Simulation summary

| crystal | symmetry | method | rigidity modulus [GPa] | Young modulus [GPa] |
|---|---|---|---|---|
| MgNi₂SbO₆ | R3 | r2SCAN+rVV10 | 88 | 227 |
| NiTeO₄ | P2₁/c | r2SCAN+U | 93 | 235 |